Computed values

With DFT-r2SCAN, we obtain for W2AuPd3 (Pmm2) (+1.6% uniaxial strain along [001]) a lowest zone-center optical phonon frequency (negative if imaginary) of 71.24 1/cm.